r2SCAN run on Co-Ni-Pt compound CoNiPt4 (No. 123) finished: quadrupole coupling size (Ni) = 15.9 MHz, highest NQR line (Ni) = 7.97 MHz
r2SCAN run on lutetium tantalum oxide (LuTa7O19) (No. 188) finished: electrons per atom (filled shells, O 2p) = 4.9, band centre from the valence band top (filled shells, O 2p) = -2.39 eV